Simulation summary

gaseous Ga(NMe2)3⁻, doublet, anion of: tris(dimethylamido)gallium; ωB97X-D3(BJ); ZPE: 6.614 eV
gaseous CCl3Br, name: bromotrichloromethane; ωB97X-D3(BJ); ZPE: 0.257 eV; minimum harmonic frequency ω_min: 196 cm^-1; highest harmonic vibrational frequency: 831 cm^-1
gaseous CoMe(CO)⁻, doublet, anion of: carbonyl(methyl)cobalt; ωB97X-D3(BJ); ZPE: 1.117 eV; minimum harmonic frequency ω_min: 12 cm^-1; highest harmonic vibrational frequency: 3028 cm^-1
gaseous Ru(cod)(CO)⁺, doublet, cation of: carbonyl(1,5-cyclooctadiene)ruthenium; ωB97X-D3(BJ); ZPE: 5.265 eV
gaseous SbFBr, name: bromofluoroantimony; ωB97X-D3(BJ); ZPE: 0.065 eV
gaseous AlCl(PH3), name: chloro(phosphine)aluminium; ωB97X-D3(BJ); ZPE: 0.743 eV; minimum harmonic frequency ω_min: 91 cm^-1; highest harmonic vibrational frequency: 2499 cm^-1
gaseous MoH⁻, quintet, anion of: molybdenum monohydride; ωB97X-D3(BJ) (remark: a ground state's spin is unsure); ZPE: 0.096 eV; harmonic wavenumber (ω_e): 1553 cm^-1
gaseous Rh(PF3)3, name: tris(trifluorophosphine)rhodium; ωB97X-D3(BJ); ZPE: 0.863 eV
gaseous Ir(C2H4)(CO), name: carbonyl(ethylene)iridium; ωB97X-D3(BJ); ZPE: 1.677 eV
gaseous AcOnBu⁺, doublet, rearranged, cation of: butyl acetate; ωB97X-D3(BJ); ZPE: 4.720 eV
gaseous MoCp2Cl2⁺, doublet, cation of: dichlorobis(cyclopentadienyl)molybdenum; ωB97X-D3(BJ); ZPE: 4.812 eV
gaseous P(vinyl)2, name: divinylphosphorus; ωB97X-D3(BJ); ZPE: 2.326 eV
gaseous TaO2I⁺, doublet, cation of: iododioxotantalum; ωB97X-D3(BJ); ZPE: 0.173 eV
gaseous GaF3(py)⁺, doublet, in loosely held pieces, cation of: trifluoro(pyridine)gallium; ωB97X-D3(BJ); ZPE: 2.588 eV
gaseous CH3I⁺, doublet, cation of: iodomethane; ωB97X-D3(BJ); ZPE: 0.948 eV; minimum harmonic frequency ω_min: 467 cm^-1; highest harmonic vibrational frequency: 3191 cm^-1
gaseous SnMe3(NMe2), name: (dimethylamido)trimethyltin; ωB97X-D3(BJ); ZPE: 5.180 eV
gaseous AlCl2(NEtMe)⁺, doublet, cation of: dichloro(ethylmethylamido)aluminium; ωB97X-D3(BJ); ZPE: 3.071 eV
gaseous SiF3⁺, singlet, cation of: silicon trifluoride; ωB97X-D3(BJ); ZPE: 0.262 eV
gaseous Al(iPr)3, name: triisopropylaluminium; ωB97X-D3(BJ); ZPE: 7.629 eV
gaseous AlMe2F, name: fluorodimethylaluminium; ωB97X-D3(BJ); ZPE: 2.006 eV
gaseous HfF3Cl⁻, doublet, anion of: chlorotrifluorohafnium; ωB97X-D3(BJ); ZPE: 0.159 eV; minimum harmonic frequency ω_min: 57 cm^-1; highest harmonic vibrational frequency: 569 cm^-1
gaseous PH2(SiMe3), name: (trimethylsilyl)phosphine; ωB97X-D3(BJ); ZPE: 3.527 eV
gaseous PHBr2⁺, doublet, cation of: dibromophosphine; ωB97X-D3(BJ); ZPE: 0.316 eV
gaseous SiMe3(NHtBu), name: (tert-butylamino)trimethylsilane; ωB97X-D3(BJ); ZPE: 6.835 eV